HSE gives R-phase NiTi in P-3, no. 147 (uniaxial [0001] strain of -1%) (remark: doubtful: the cell may not be fully relaxed) a near-Fermi-level density of states (DOS, window half-width ≈ 0.4 eV) of 0.696 states/eV per atom, a strain energy of 0.406 meV atom⁻¹ and a stress along the uniaxial loading direction (positive for tension) of -0.974 GPa.
rVV10 predicts that C10H6Br2AgI4N2 in P-1 (at 1 GPa) (remark: doubtful: the average over energy may be far from the value at the Fermi level itself, and can even change the other way) has a near-Fermi-level density of states (DOS, window half-width ≈ 0.4 eV) of 0.126 states/eV per atom.
r²SCAN+rVV10 predicts that VCo6Ge6 in P6/mmm (on the lattice of HfCo6Ge6) has a near-Fermi-level density of states (DOS, window half-width ≈ 0.4 eV) of 0.663 states/eV per atom, a spin polarization ratio near the Fermi energy of -42.02 % and a maximum site-projected spin moment of 2.172 Bohr magnetons.
vdW-DF-C09 gives Y₆AsBi₃Sb₂ in C2, no. 5 (uniaxial strain ∥ [100]: +3%, transverse dimensions constant) a near-Fermi-level density of states (DOS, window half-width ≈ 0.4 eV) of 0.175 states/eV per atom.
HSE predicts that Hf₄Zr₄Mo₃WIr₄ in P-43m, no. 215 (+3% (001) biaxial strain, out-of-plane dimension fixed) has a near-Fermi-level density of states (DOS, window half-width ≈ 0.4 eV) of 0.723 states/eV per atom, a strain energy of 44.74 meV atom⁻¹ and an average in-plane stress (tensile positive) of 12.74 GPa.
r²SCAN gives Au7Ni2In2 in Immm a near-Fermi-level density of states (DOS, window half-width ≈ 0.4 eV) of 0.457 states/eV per atom.
r²SCAN gives CoFe₇B₄ in Amm2, no. 38 (at 12 GPa) a near-Fermi-level density of states (DOS, window half-width ≈ 0.4 eV) of 0.518 states/eV per atom, a spin polarization ratio near the Fermi energy of -33.31 % and a maximum site-projected spin moment of 2.384 Bohr magnetons.
r²SCAN+SOC gives ZrPt₂Sn in P4₂/mmc, no. 131 a near-Fermi-level density of states (DOS, window half-width ≈ 0.4 eV) of 0.547 states/eV per atom.
GGA-PBEsol predicts that Fe10Si in C2/m (spins ferromagnetic) has a near-Fermi-level density of states (DOS, window half-width ≈ 0.4 eV) of 0.906 states/eV per atom, a spin polarization ratio near the Fermi energy of 23.81 % and a maximum site-projected spin moment of 2.172 Bohr magnetons.
SOGGA gives La₁₈Ir₃CoNi₂ in P-1, no. 2 (at 6 GPa) a near-Fermi-level density of states (DOS, window half-width ≈ 0.4 eV) of 1.075 states/eV per atom.
HSE predicts that CrSn₁₂ in Im-3, no. 204 has a near-Fermi-level density of states (DOS, window half-width ≈ 0.4 eV) of 0.463 states/eV per atom, a spin polarization ratio near the Fermi energy of 3.29 % and a maximum site-projected spin moment of 4.305 Bohr magnetons.
GGA-PBEsol predicts that In₂Ga₅Bi₇ in R3m, no. 160 has a near-Fermi-level density of states (DOS, window half-width ≈ 0.4 eV) of 0.143 states/eV per atom.
HSE predicts that Pd₈Si₂Bi in C2/m, no. 12 has a near-Fermi-level density of states (DOS, window half-width ≈ 0.4 eV) of 0.303 states/eV per atom.
GGA-PBEsol predicts that Lu6As2Sb3Bi in C2/m has a near-Fermi-level density of states (DOS, window half-width ≈ 0.4 eV) of 0.165 states/eV per atom.
r²SCAN predicts that MnFe8Co3Pd4 in P4mm has a near-Fermi-level density of states (DOS, window half-width ≈ 0.4 eV) of 0.568 states/eV per atom, a spin polarization ratio near the Fermi energy of -56.42 %, a Hill shear modulus of 80.48 GPa, a VRH Young's modulus of 209.2 GPa, an elastic modulus C11 of 296.1 GPa and an elastic modulus C12 of 84.93 GPa.
WC predicts that BaTa₄C₆ in P4/mmm, no. 123 (lattice parameters set to BaTa₄O₆ values) has a near-Fermi-level density of states (DOS, window half-width ≈ 0.4 eV) of 0.544 states/eV per atom.
DFT-LDA gives NbMoSeTe₃ in P-6m2, no. 187 a near-Fermi-level density of states (DOS, window half-width ≈ 0.4 eV) of 0.541 states/eV per atom.
HSEsol predicts that Pd3Ni3Ag2AuSn6 in R3 (+2% biaxial strain in the (10-10) plane, other dimensions held) has a near-Fermi-level density of states (DOS, window half-width ≈ 0.4 eV) of 0.273 states/eV per atom, a strain energy of 12.05 meV atom⁻¹ and an average in-plane stress (tensile positive) of 5.255 GPa.
HSE predicts that Co2PdPtNi5 in P1 (remark: doubtful: the cells may be in different spin or electronic states, so their differences needn't come from the stated change) has a near-Fermi-level density of states (DOS, window half-width ≈ 0.4 eV) of 0.300 states/eV per atom, a spin polarization ratio near the Fermi energy of -33.99 % and a maximum site-projected spin moment of 2.276 Bohr magnetons.
BLYP gives Ta₃Co₄Ge₂Si₂ in Immm, no. 71 a near-Fermi-level density of states (DOS, window half-width ≈ 0.4 eV) of 0.541 states/eV per atom.
r²SCAN+rVV10 predicts that Sr₄Hf₃TiO₁₁ in Pm, no. 6 has a near-Fermi-level density of states (DOS, window half-width ≈ 0.4 eV) of 0.152 states/eV per atom.
GGA-PBEsol predicts that LiCu₂F₄ in Fd-3m, no. 227 has a near-Fermi-level density of states (DOS, window half-width ≈ 0.4 eV) of 0.847 states/eV per atom, a spin polarization ratio near the Fermi energy of -82.79 % and a maximum site-projected spin moment of 0.424 Bohr magnetons.
vdW-DF-C09 predicts that HfTaPt2S8 in P2/m has a near-Fermi-level density of states (DOS, window half-width ≈ 0.4 eV) of 0.377 states/eV per atom.
r²SCAN gives Ca₂Ir₂Al₇Cd in P2/m, no. 10 a near-Fermi-level density of states (DOS, window half-width ≈ 0.4 eV) of 0.323 states/eV per atom.